Calculated properties

AK13 predicts that Ba3ZrTi2O9 (Amm2) (+0.5% biaxial strain in the (001) plane) (remark: doubtful) has a hole eff. mass (directional harmonic avg.) of 1.711 m₀. r2SCAN+D3(BJ) predicts that BiSnPd (R-3m) has a density of 9.934 g/cm^3, an average nearest-neighbor distance of 2.775 Å, a cell parameter a of 4.611 Å, a cell length c of 23.64 Å and an average nearest-neighbor distance at the 7-coordinate Pd site of 2.825 Å.